First-principles data

Task: estimate the rev-vdW-DF2 result for the reaction Ni(CH2CHCH2)(Cp)* → Ni(CH2CHCH2)* + (Cp)* on Ni-terminated δ-Ni2Si(100) (axes b < a < c) (remark: the saddle has no imaginary mode on a rigid slab).
Answer: Ni–C distance in the transition state, breaking bond 3.15 Å, net Bader charge of the adsorbate at the transition state -0.67 e and zero-point energy correction to the forward activation energy -0.05 eV

Q: What does rev-vdW-DF2 give for the reaction Ni(Cp)* → Ni* + (Cp)* on Al/Ni-terminated NiAl(110) precovered with 2.4 Ni(Cp) per nm² (1.64 nm² cell) (remark: the barrier may be too high, as the path starts above the reactants' lowest state; the saddle has no imaginary mode on a rigid slab; a lower path may have been missed; DFT didn't follow the whole path)?
A: The Ni–C distance in the transition state, breaking bond is 2.09 Å, the net Bader charge of the adsorbate at the transition state is -0.83 e and the zero-point energy correction to the forward activation energy is -0.08 eV.

Q: What does rev-vdW-DF2 give for the reaction Ni(cyclo[C(CHCH3)CHCHCHCH])(EtCp)* → Ni(EtCp)* + cyclo[C(CHCH3)CHCHCHCH]* on Ni(111)?
A: The Ni–C distance in the transition state, breaking bond is 2.59 Å, the magnitude of the TS imaginary frequency with the slab atoms held fixed is 29 1/cm, the net Bader charge of the adsorbate at the transition state is -0.50 e and the zero-point energy correction to the forward activation energy is 0.02 eV.

Q: What does rev-vdW-DF2 give for the reaction NiCp2* → Ni(Cp)* + (Cp)* on Ni/Si-terminated NiSi(111) (remark: the saddle has no imaginary mode on a rigid slab; the saddle is mainly another motion than the bond's breaking)?
A: The Ni–C distance in the transition state, breaking bond is 2.01 Å, the net Bader charge of the adsorbate at the transition state is -0.51 e and the zero-point energy correction to the forward activation energy is -0.08 eV.